{"compound": "Pd8Al7Ir", "space_group": "#1", "system": "middle pair", "method": "DFT-r2SCAN", "shortest Ir–Ir distance [Å]": 4.351}